First-principles data

* cubic Sc2OsIr (331) surface (Fm-3m): r2SCAN workfunction 4.1 eV
* cubic HgFe2O4 (Fd-3m): r2SCAN+U modulus of rigidity 44 GPa, Young's modulus of elasticity 121 GPa